Simulation summary

polar orthorhombic (Pca21) HfO2 with La on 6.25% of the cation sites and V on 6.25% of the cation sites, stress-free, one quasi-random Hf28La2V2O64 cell, single domain, axis 1 the long one and 3 along the polarization as counted from fluorite | r²SCAN+rVV10 (remark: not checked against measurements) | piezoelectric coefficient e$_{31}$: -1.93 C m⁻² | piezoelectric coefficient e$_{32}$: -1.51 C m⁻² | piezoelectric coefficient e$_{15}$: 0.42 C m⁻² | piezoelectric coefficient e$_{24}$: 0.87 C m⁻²
polar orthorhombic (Pca21) ZrO$_{2}$ with Nd on 6.25% of the cation sites and compensating vacancies on 1.56% of the O sites, (111) layer strained biaxially by -2%, random alloy modelled by a single Zr$_{30}$Nd$_{2}$O$_{63}$ SQS, no domain walls, long axis as 1 and polarization direction as 3, fluorite taken as the nonpolar reference | DFT-LDA (remark: not checked against measurements) | piezoelectric coefficient e$_{31}$: 5.85 C m⁻² | piezoelectric coefficient e$_{32}$: -1.76 C m⁻² | piezoelectric coefficient e$_{15}$: 0.41 C m⁻² | piezoelectric coefficient e$_{24}$: 1.26 C m⁻²